Simulation summary

Crystal; System; Theory; Remark; Stable charge state for all Fermi levels in the gap [e]
wurtzite gallium mononitride; Al(Ga)–Al(Ga); HSE06; shallow levels aren't counted; 0